{"compound": "cubic intermetallic TaCo", "space_group": "Pm-3m", "system": "lattice fixed to that of VCo", "method": "PBEsol+DMFT", "largest screened d-shell local moment in the paramagnetic phase [μ_B]": 0.393, "max. d-shell μ_inst [μ_B]": 1.451, "quasiparticle mass renormalisation": 1.449}
{"compound": "tetragonal intermetallic Ru₅Ni", "space_group": "P4/mmm", "method": "PBEsol+DMFT", "largest screened d-shell local moment in the paramagnetic phase [μ_B]": 0.171, "max. d-shell μ_inst [μ_B]": 1.593, "quasiparticle mass renormalisation": 1.315}
{"compound": "tetragonal strontium rhodium germanide SrRhGe₃", "space_group": "I4mm", "method": "PBEsol+DMFT", "largest screened d-shell local moment in the paramagnetic phase [μ_B]": 0.035, "max. d-shell μ_inst [μ_B]": 1.136, "quasiparticle mass renormalisation": 1.026}
{"compound": "YMnFeGe2", "space_group": "I-4m2", "method": "PBEsol+DMFT", "largest screened d-shell local moment in the paramagnetic phase [μ_B]": 2.961, "max. d-shell μ_inst [μ_B]": 3.256}